Calculated properties

crystal, space group, theory, ΔEf [eV atom⁻¹]
rhombohedral Ag3Fe3Sc2O3F12, R32, r2SCAN meta-GGA, -2.54
tetragonal Sr3Sc2O5Se, P4/mmm, r2SCAN meta-GGA, -3.27
Cs2Cu2Te7Se, P21, r2SCAN+rVV10, -0.44
triclinic AuTaWTe5, P-1, r2SCAN+rVV10, -0.17